(101) surface of α-cristobalite SiO₂ with a single-silanol density of 4.9 nm⁻², N atom (in C6H19GaHfN3O2; bonded to 2 C and Hf; one of 3 alike) of the adsorbed product of the step Ga-O-H* + Hf(NMe2)4 → Ga-O-Hf(NMe2)3* + HNMe2 (earlier: GaMe3 binds at O-H and loses Me as CH4, then H2O replaces the grafted group's Me with OH, releasing CH4 (twice)), coverage 0.61 per nm² / HSE06 ΔSCF on r²SCAN+rVV10 geometries (remark: its lab check passed, but had no case like this; the product may have lower forms) / N 1s binding energy (referenced to the vacuum level of the adsorbate-free surface, calibrated to one measured line): 403.34 eV
amorphous InGaZnO4, Zn atom (bonded to 4 O; 3.21 Å from the defect) at interstitial H (charge -1; as H on metal; nearest metals Zn at 1.6 Å, Zn at 1.7 Å, Zn at 3.0 Å, Ga at 3.1 Å and Zn at 3.2 Å) / r2SCAN (remark: such values missed their lab check; a learned potential made the glass; usually not the lowest form at this charge) / ⁶⁷Zn quadrupolar coupling constant C_Q: 22.0 MHz / asymmetry η_Q of the quadrupole coupling tensor: 0.48
CH₂C(O)CHCO + O → CHC(O)CHCO + OH reaction with all species adsorbed on Ru(10-11) / harmonic transition-state theory on optB88-vdW//rev-vdW-DF2 (remark: the same calculation in rev-vdW-DF2 missed its lab check on barriers) / log10 of the site-normalized forward rate constant in s⁻¹ at unit coverages, 200 °C: -3.9 / log10 of the site-normalized forward rate constant in s⁻¹ at unit coverages, 300 °C: -1.0 / log10 of the site-normalized forward rate constant in s⁻¹ at unit coverages, 400 °C: 1.1 / log10 k_b (s⁻¹ per site, unit coverages) at 300 °C: 5.1
hydroxylated monoclinic HfO2(-111), with 2.3 terminal OH and 2.3 bridging OH per nm², surface O atom (bonded to 3 Hf, and to Zr of the adsorbate; 1.3 Å below the adsorbate-free surface's top heavy atom) beside reacted Zr(NMe2)4 (split into C6H18N3Zr (on Hf and O) and C2H7N (with H from the slab, with no bond to the surface)), coverage 0.76 per nm² / PBEsol ΔSCF on r²SCAN+rVV10 geometries (remark: its lab check passed, but had no case like this; other products may be lower) / O 1s binding energy (referenced to the vacuum level of the adsorbate-free surface, calibrated to one measured line): 535.21 eV / O 1s binding energy shift relative to the substrate peak: -0.14 eV